{"compound": "interstitial In atom in amorphous hydrogenated silicon carbonitride, a-SiCN:H, containing 21 at.% H", "system": "charge +1, mean over cells", "method": "PBEsol on r²SCAN geometries", "remark": "not checked against measurements; the glass is a bond-switching model; the guest binds to a flaw of the glass in some cells; the glass settles at the lowest site, which raises the barrier; a lower path may be missing", "barrier to migrate 10 Å from its lowest site [eV]": 2.82}